{"compound": "α-cristobalite SiO2(101) surface with 4.9 single silanol groups per nm²", "system": "band of the bend of OH bonded to Si (mixed with the Si-O stretch of OH bonded to Si; motion of the slab's own bonds; one mode per cell) at the reacting site before the step O-H* + InMe3 → O-InMe2* + CH4, 1.6 nm² cell", "method": "r²SCAN+rVV10", "remark": "such values missed their lab check in r2SCAN+rVV10", "band position (harmonic approximation) [1/cm]": 983}
{"compound": "4H-CSi", "system": "complex formed by a B substitutional on Si and a Mg substitutional on Si, 4H polytype, charge -2, C1 symmetry, local vibrational mode: the highest of 3, mostly of atoms other than the defect's B, in a phonon gap", "method": "HSE06 at r²SCAN's lattice", "remark": "its lab check passed, but had no case like this", "harmonic wavenumber ν̃ [1/cm]": 717}
{"compound": "amorphous InGaZnO4 surface with 6.9 OH groups per nm²", "system": "band of the O-H stretch of OH bonded to Ga and In (one mode per cell) at the reacting site before the step O-H* + Si(OEt)4 → O-Si(OEt)3* + EtOH, 1.2 nm² cell", "method": "r²SCAN+rVV10", "remark": "such values missed their lab check in r2SCAN+rVV10; one small patch, and a learned potential made the glass", "band position (harmonic approximation) [1/cm]": 3772, "ν_anh (Morse estimate) [1/cm]": 3586, "harmonic frequency with H replaced by D [1/cm]": 2746}
{"compound": "GaN(10-10) fully covered with Ga–NH2 and N–H groups (one adsorbate per top-layer Ga or N)", "system": "band of the antisymmetric Ga-N stretch of NH bonded to three Ga (mixed with the Ga-N stretch of NH2 bonded to Ga; 11 modes per cell), 1.0 nm² cell", "method": "r²SCAN+rVV10", "remark": "less sure, as it couples to atoms that were held", "harmonic vibrational frequency (intensity-weighted average) [1/cm]": 589, "harmonic frequency with H replaced by D [1/cm]": 555}
{"compound": "β-Si3N4(0001) with 6.0 NH2/nm² and 6.0 NH/nm²", "system": "band of the C-H stretch of CH bonded to two C and Ru (the higher in wavenumber of 2 such; 2 modes per cell) at the reacting site after the step Ru(chd)(CO)3 → Ru(chd)(CO)2* + CO (chd = 1,3-cyclohexadiene), 1.5 nm² cell", "method": "PBEsol", "remark": "such values missed their lab check in r2SCAN+rVV10; the product may have lower forms", "harmonic vibrational frequency (intensity-weighted average) [1/cm]": 3100}
{"compound": "H-covered Al0.25Ga0.75N(0001)", "system": "band of the Ga-H stretch of GaH bonded to three N (2 modes per cell) at the reacting site before the step H* + H* → H2(g) (at two neighbouring top atoms (Ga-H and Ga-H); with H on three top atoms in four), 1.0 nm² cell", "method": "rev-vdW-DF2", "harmonic vibrational frequency (intensity-weighted average) [1/cm]": 1948}
{"compound": "clean Rh(111)", "system": "band of the up-and-down vibration of H bonded to three Rh (one mode per cell) at the reacting site before the step Br* + H* → HBr (earlier: HBr dissociates at a bond to H), 1.0 nm² cell", "method": "PBEsol", "remark": "such values missed their lab check in r2SCAN+rVV10", "band position (harmonic approximation) [1/cm]": 1138}
{"compound": "GaAs(110) fully covered with Ga–OH and As–H groups (one adsorbate per top-layer Ga or As)", "system": "band of the Ga-O stretch of OH bonded to Ga (6 modes per cell), 1.4 nm² cell", "method": "PBEsol", "harmonic vibrational frequency (intensity-weighted average) [1/cm]": 615}